First-principles data

| formula | symmetry | system | theory | remark | result |
|---|---|---|---|---|---|
| MgHfSb | #129 | (001)-oriented surface, 7.3 Å film | r2SCAN | - | average nearest-neighbor distance ⟨dNN⟩ 3.037 Å; film thickness measured between the outermost atomic centers 4.536 Å; min. internuclear distance 3.037 Å |
| BaLaNiBiO₆ | #8 | - | r2SCAN+rVV10 | - | calculated energy gap between occupied and unoccupied states 0.059 eV |
| HfRhAs | P-62m | (10-10) surface, 22.9 Å film | HSE06 | - | DOS within ~0.2 eV of EF 0.284 states/eV per atom |
| AlB2-type magnesium diboride | #191 | Ru on the Mg site, 1 in 18 | r2SCAN+SOC | - | ΔE_sub -0.57 eV |
| KAgF3 | Pnma | (100) surface, 12.3 Å film | r2SCAN-L | - | WF 6.14 eV |
| Pt₄S₂Se₃Te₃ | - | Bi on the Te site (site 1 of 3) in a sheet, 1 in 6 | HSE06+D3(BJ) | doubtful | WF 4.73 eV |
| IrPd3Al4 | R3 | Ga substituting for Al (next to 6 Al, 2 Ir and 5 Pd), 1 in 16 | OFR2 | - | DOS within ~0.4 eV of EF 0.385 states/eV per atom |
| ScTiO | #129 | neutral native O interstitial, 24-atom cell | PBEsol | - | DOS within ~0.4 eV of EF 0.692 states/eV per atom |